| formula | space group | case | functional | calculated E_gap [eV] |
|---|---|---|---|---|
| In2AlGaSSe3 | Pm | - | DD-r²SCANH | 2.0 |
| (010)-oriented Ca6S5 surface | C2/m | 11.9 Å thick layer | DFT-HSE06 | 1.5 |